Computed values

Within PBE0-D3(BJ), gaseous AsMe2(nPr) is found to have a minimum As-C distance from the central atom to a ligand of 1.964 angstrom, a max. As-C bond length (central atom to ligand) of 1.970 angstrom, a q_IAO of the central As of 0.54 e and a Bader charge of the central As atom of 0.89 e.
gaseous As(CF3)2⁺ (singlet, rearranged, cation of: bis(trifluoromethyl)arsenic) was studied in ωB97X-D3(BJ), where its smallest As–C separation equals 2.050 angstrom.